{"compound": "hexagonal BeScB", "space_group": "#194", "method": "r2SCAN", "elastic modulus [GPa]": 255}
{"compound": "Gd3CoGa5", "space_group": "P-62m", "method": "r2SCAN", "elastic modulus [GPa]": 137}